Simulation summary

Q: What does r2SCAN+rVV10//rev-vdW-DF2 give for the reaction Ti(CH3CH(CH2)CH3)(N(CH3)2)2Cl* → Ti(N(CH3)2)2Cl* + CH3CH(CH2)CH3* on Al-terminated Al3Ti(110) (remark: this method puts whole depositions too far uphill)?
A: The reaction energy at infinite separation of the adsorbed species is -0.35 eV.

Q: What does rev-vdW-DF2 give for lone Pt atom on a substrate-free pristine 1H-TaS$_2$ single layer (as adsorbed)?
A: The electrons lost by Pt according to Bader charge analysis is 0.11 e, the Hirshfeld spin moment of Pt is 0.00 μB, the M$_{tot}$ is 0 μB, the minimum Pt–S separation is 2.34 Å and the minimum Pt–Ta separation is 2.77 Å.

Task: estimate the LC-ωPBE + transition-state theory with a kT/h prefactor result for a Si₂Ge≡Si• defect at the SiO$_2$/Si$_{0.75}$Ge$_{0.25}$(110) interface, Si$_{0.75}$Ge$_{0.25}$ pseudomorphic to Si (0.8 Å into the Si0.75Ge0.25 from interface 2, total charge 0, reaction: Si• + H2 → Si-H + H) (remark: one path at one site in one model; the released atom ends up bonded, not free; the same calculation in HSE06 missed its lab check).
Answer: decadic logarithm of the forward rate constant in 1/s, corrected for zero-point energy, at 125 °C -1.8, decadic logarithm of the forward rate constant in 1/s, corrected for zero-point energy, at 400 °C 4.5, log10(k$_{rev}$/s⁻¹) with zero-point energy correction at 125 °C 7.8 and log10(k$_{rev}$/s⁻¹) with zero-point energy correction at 400 °C 10.1

Task: estimate the r2SCAN+rVV10//rev-vdW-DF2 result for the reaction Ru(CH2CHCHCH2)(CO)3* → Ru(CO)3* + CH2CHCHCH2* on Ru(0001) (remark: the same calculation in rev-vdW-DF2 missed its lab check).
Answer: activation energy from the adsorbed reactant 0.38 eV and TS energy vs. gas-phase reactant -4.51 eV

Task: estimate the PBE0-D3(BJ)//ωB97X-D3(BJ) result for the gas-phase dissociative ionization e⁻ + ZnH(CF3) → ZnH⁺ + CF3 + 2 e⁻ (remark: not checked against measurements).
Answer: thermochemical threshold at 0 K 10.88 eV

Task: estimate the r2SCAN + T-matrix and Boltzmann transport result for the point defect $\mathrm{C_{Ga}}$ in zinc-blende GaAs (net charge -1 per defect, number density 1 x 10^20/cm^3, scattering by free charge carriers excluded) (remark: this method missed its lab check on dopants that give free carriers; the defect's scattering is probably a little low).
Answer: avg. phonon-defect scattering rate (ΔIFC only, f = 0.5 THz) 0.13 ns⁻¹, avg. phonon-defect scattering rate (ΔIFC only, f = 1 THz) 2.9 ns⁻¹, avg. phonon-defect scattering rate (ΔIFC only, f = 1.5 THz) 26 ns⁻¹, avg. phonon-defect scattering rate (ΔIFC only, f = 2 THz) 60 ns⁻¹, avg. phonon-defect scattering rate (ΔIFC only, f = 3 THz) 22 ns⁻¹ and avg. phonon-defect scattering rate (ΔIFC only, f = 4 THz) 65 ns⁻¹

Q: What does r²SCAN give for the Mg interstitial defect in hydrogenated amorphous silicon nitride with excess Si (SiN:H, 13 at.% H) (charge state q = +2, electron chemical potential at midgap, average over the cells' most stable sites) (remark: not checked against measurements; the glass is a bond-switching model)?
A: The E$_{sol}$ vs. bulk Mg is 0.79 eV and the incorporation energy relative to an isolated Mg atom is -0.92 eV.

Q: What does DD-RSH-CAM give for the point defect $\mathrm{Al_{Si}}$ in zircon-type HfSiO$_4$ (remark: a lower state may be missing; a further charge may be stable; this method missed its lab check)?
A: The lowest thermodynamically stable charge state is -1 e.

Task: estimate the r2SCAN+rVV10 result for zinc- and titanium-codoped wurtzite Al$_{0.67}$Sc$_{0.33}$N, with 8.33% and 8.33% of cation sites occupied, respectively (zero stress, one Al$_{24}$Sc$_{16}$Ti$_4$Zn$_4$N$_{48}$ special quasirandom structure (SQS)).
Answer: effective CN of Al 3.9, mean bond length of aluminum atoms 1.903 Å, effective CN of Sc 4.0, mean bond length of scandium atoms 2.080 Å, effective CN of Ti 3.9 and mean bond length of titanium atoms 1.934 Å

Q: What does a collision-limit estimate on ωB97M-V//PBE0-D3(BJ) give for the gas-phase reaction BCl(OiPr)2 → BCl(OiPr) + OiPr (remark: not checked against measurements)?
A: The common logarithm of an upper bound on the high-pressure-limit rate constant in s⁻¹ at 200 °C is -42.6, the common logarithm of an upper bound on the high-pressure-limit rate constant in s⁻¹ at 300 °C is -31.5 and the common logarithm of an upper bound on the high-pressure-limit rate constant in s⁻¹ at 400 °C is -23.8.

Task: estimate the PBEsol + dilute-defect thermodynamics result for the point defect $\mathrm{Mo_{Al}}$ in Al$_8$Mo$_3$ [C2/m] (Al(4i), nearest neighbor Al at 2.65 Å, β = 101°) (remark: not checked against measurements).
Answer: low-temperature effective formation energy at exact stoichiometry 2.66 eV

Q: What does r2SCAN+rVV10 on rescaled rev-vdW-DF2 geometries give for W_Co in CoSi$_2$(110) (Co/Si-terminated, site depth 3.8 Å) (remark: the same calculation in rev-vdW-DF2 missed its lab check on pure metals; metastable, as the impurity lies lower away from the site)?
A: The formation energy of substitutional W on the Co site, referenced to solid W and ferromagnetic solid Co is 2.70 eV.